Computed values

HSE06 gives Ag1 Ni1 Pt4 Rh3 (space group Fmm2, No. 42) (remark: doubtful) a mixing energy relative to AgRh3Pt5 and AgRh3Ni5 in the Fmm2 structure of -95.28 meV/atom.